First-principles data

a-InGaZnO₄, O atom (bonded to 2 In, 1 Ga and 1 Zn; 2.90 Å from the defect) at an O vacancy (charge 0; the missing O was bonded to 2 In and 1 Ga; nearest metals Ga at 1.7 Å, In at 1.9 Å, In at 2.7 Å, In at 3.5 Å and In at 3.6 Å) by HSE06 on r2SCAN geometries (remark: such values missed their lab check; a learned potential made the glass) → quadrupole coupling C_Q of ¹⁷O 3.08 MHz